First-principles data

Task: estimate the r2SCAN result for HfCoSi (Pnma, No. 62).
Answer: magnetization M 0.27 μB per atom

Task: estimate the r2SCAN+rVV10 result for gallium(II) sulfide (R-3m, No. 166).
Answer: magnetization M 0.00 μB per atom

Q: What does HSE06 give for LiBa16Cu31O32 (C2/m)?
A: The magnetization M is 0.00 μB per atom.

Q: What does r2SCAN give for Ti3Ni7 (C2/m, No. 12)?
A: The magnetization M is 0.00 μB per atom.

Q: What does r2SCAN give for Ba2Sr2Au3 (Cmcm)?
A: The magnetization M is 0.00 μB per atom.

Task: estimate the HSE06 result for Gd7CoSc8O16 (R-3m, No. 166) (remark: the magnetic order is undecided).
Answer: magnetization M 0.32 μB per atom

Task: estimate the r2SCANh result for MgCdTe2 (P-4m2, No. 115).
Answer: magnetization M 0.00 μB per atom

Q: What does r2SCAN+rVV10 give for LiSbTe2 (R-3m)?
A: The magnetization M is 0.00 μB per atom.

Task: estimate the r2SCAN+rVV10 result for Dy3NSe3 (Pnma, No. 62) (remark: 4f moments left out).
Answer: magnetization M 0.00 μB per atom

Q: What does HSE06 give for Hg7Zn24GeSe32 (Cm)?
A: The magnetization M is 0.00 μB per atom.

Task: estimate the LDA result for TaBe3 (R-3m).
Answer: magnetization M 0.00 μB per atom

Q: What does r2SCAN give for Hf3Ti2Al3 (P63/mcm, No. 193)?
A: The magnetization M is 0.00 μB per atom.